Simulation summary

Q: What does r²SCAN on HSE06 geometries give for the Ga–Sc complex (Ga_Zr–Sc_Zr) in monoclinic O2Zr (charge -1, spin 1/2, about C1 symmetry, nucleus: Zr with 7 O at 2.05 to 2.29 Å, 4.75 Å from the atom with the most spin) (remark: this charge is never the stable one)?
A: The quadrupole coupling eQVzz/h of ⁹¹Zr is -27.4 MHz and the net spin on the atom (in its Voronoi cell) is 0.001 electrons.